{"formula": "4H-SiC", "case": "As_Si-Sc_Si complex, Si_h–Si_k site pair, M(q = +1) = 1 μ_B, M(q = 0) = 0 μ_B", "xc": "HISS", "remark": "such values missed their lab check", "emission width at 0 K (electron capture at charge +1) [eV]": 0.44}
{"formula": "TaN (tantalum nitride)", "sg": "P6̄2m, no. 189", "case": "interstitial Ar diffusion, Ar kicks out N and occupies its site en route, parallel to [001], the direction of fastest transport", "xc": "RPBE + harmonic transition-state theory on rescaled r2SCAN geometries and vibrations", "remark": "not checked against measurements; the small cell strains the interstitial, raising its energy; the small cell strains the saddle, raising its energy; one saddle of the network is mostly a move of host atoms, with an assumed prefactor; a lower path may have been missed; most of the impurity would be trapped at vacancies, so a measured diffusivity would be lower", "log10 of the diffusivity in m²/s (100 °C)": -44.3, "log10 of the diffusivity in m²/s (400 °C)": -27.0, "log10 of the diffusivity in m²/s (800 °C)": -19.0, "activation energy of diffusion (Arrhenius slope at 400 °C) [eV]": 2.88, "log10 of the diffusion prefactor D0 in m²/s (400 °C)": -5.5}
{"formula": "amorphous mixed oxide of indium, gallium and zinc in the atomic proportions 10:1:1", "case": "In atom (bonded to 6 O; 3.59 Å from the defect) at an O vacancy holding two H (charge 0; as two H on metals; the missing O was bonded to 2 In and 1 Ga; nearest metals In at 1.8 Å, In at 2.1 Å, Ga at 2.9 Å, In at 3.2 Å and In at 3.5 Å)", "xc": "r²SCAN", "remark": "not checked against measurements; a learned potential made the glass; with the core hole its sign may differ", "initial-state In 1s binding-energy shift (relative to its element's mean in the defect-free film) [eV]": 0.21, "initial-state In 1s binding-energy shift (relative to the same atom without the defect) [eV]": 0.04}
{"formula": "Ti(NH₂)Cl₃ + NH₃ → Ti(NH₂)₂Cl₂ + HCl TS (protolysis, gas phase)", "case": "via the spin-singlet route", "xc": "ωB97X-D3(BJ)", "Ti-Cl distance (breaking bond) [Å]": 3.29, "Ti-Cl Mayer bond order (breaking bond)": 0.19, "H-N distance (breaking bond) [Å]": 1.38, "H-N Mayer bond order (breaking bond)": 0.32, "Ti-N distance (forming bond) [Å]": 1.97, "Ti-N Mayer bond order (forming bond)": 0.88}
{"formula": "Al2O3 on In0.5Ga0.5As(110)", "case": "As atom (bonded to 2 Ga at 2.44 to 2.47 Å and 1 In at 2.63 Å; 1.6 Å from the defect's centre; 0.6 Å into the In0.5Ga0.5As from the interface) at an As dangling bond (backed by two Ga and one In) with added F (charge -2; 1.7 Å into the In0.5Ga0.5As from the interface) in a stack", "xc": "HSE", "remark": "one small model of the interface; the alloy is an ordered stand-in; the passivant doesn't stay bonded at the defect; the defect has rebonded away from its first site", "intrinsic-atomic-orbital (IAO) charge of As (ground state) [e]": -0.25}
{"formula": "gallium zinc oxide (amorphous, 5 Ga per 1 Zn)", "case": "Ga atom (bonded to 5 O; 3.95 Å from the defect) at an O vacancy (charge 0; the missing O was bonded to 2 Ga and 1 Zn; nearest metals Ga at 1.6 Å, Ga at 1.6 Å, Zn at 2.3 Å, Ga at 2.9 Å and Ga at 3.2 Å)", "xc": "HSE06 on r2SCAN geometries", "remark": "such values missed their lab check; a learned potential made the glass", "quadrupole coupling C_Q of ⁷¹Ga [MHz]": -11.7}
{"formula": "unfunctionalized (101̄0) face of ZnO in the wurtzite structure", "case": "surface Zn atom (bonded to 3 O, and to O of the adsorbate; level with the adsorbate-free surface's top heavy atom) beside the adsorbed product of the step AlMe2(OiPr) → AlMe(OiPr)* + Me*, adsorbed at a surface density of 0.75 × 10¹⁴ per cm²", "xc": "r2SCAN ΔSCF on r2SCAN+rVV10 geometries", "remark": "its lab check passed, but had no case like this; the product may have lower forms", "core-level Zn 2p3/2 binding-energy shift (relative to the substrate's own line) [eV]": 0.13, "initial-state part of the Zn 2p3/2 shift (relative to the substrate's own line) [eV]": 0.01, "final-state (screening) part of the Zn 2p3/2 shift (relative to the substrate's own line) [eV]": 0.12}
{"formula": "gas-phase oxidative addition of CH₃OH to the iridium complex Ir(hfac)(CO), yielding IrH(CH₃O)(hfac)(CO)", "case": "hfac: hexafluoroacetylacetonate", "xc": "ωB97X-D3(BJ)", "reaction entropy at 298 K and 1 bar [J/(mol K)]": -168.4, "zero-point contribution to the reaction enthalpy [kJ/mol]": -0.8}